First-principles data

According to r2SCAN+rVV10, the (011) surface of Cu2CdSnTe2S2 [Fmm2] has a surface energy σ of 0.45 J m⁻². According to r²SCAN, the (010) surface of Fe2Pt5 [C2/c] has a surface energy σ of 1.68 J m⁻². At the r2SCAN+U level, the Mn16GeSi15O48(10-1) surface [P1, No. 1] shows a surface energy σ of 0.90 J m⁻². According to r2SCAN+rVV10, the BaTl8(112) surface [I4/mmm, No. 139] has a surface energy σ of 0.58 J m⁻². At the r2SCAN+rVV10 level, the W(N3)6(01-11) surface [P-3, No. 147] (remark: perhaps lowered by a distortion) shows a surface energy σ of 0.13 J m⁻². At the r²SCAN level, the (100) surface of Zr6Co2N [C2/m] shows a surface energy σ of 1.78 J m⁻². According to r²SCAN, the Co2Al2Si(11-20) surface [P-3m1, No. 164] (spin-unpolarized) has a surface energy σ of 2.06 J m⁻². According to r²SCAN, the Hf3Tl(101) surface [I4/mmm, No. 139] has a surface energy σ of 1.88 J m⁻². At the r²SCAN level, the (110) surface of HfWRe [Imma] shows a surface energy σ of 3.33 J m⁻². At the r²SCAN level, the (150) surface of Rh2ZnB [Cmcm] shows a surface energy σ of 1.86 J m⁻². At the r²SCAN level, the CoBe3(112) surface [I4/mmm, No. 139] shows a surface energy σ of 2.57 J m⁻². According to r²SCAN, the Co19Si8B4(010) surface [C2, No. 5] has a surface energy σ of 2.55 J m⁻². At the r²SCAN level, the Ti2BeB3(111) surface [Pmm2, No. 25] shows a surface energy σ of 3.03 J m⁻². According to r²SCAN, the Sc2Cu17(10-11) surface [R-3m, No. 166] has a surface energy σ of 1.56 J m⁻². According to r²SCAN, the Be2PbSnP4(114) surface [I-4, No. 82] has a surface energy σ of 0.77 J m⁻². At the r²SCAN level, the Sr2Ca2In2N(103) surface [I41/amd, No. 141] shows a surface energy σ of 0.75 J m⁻².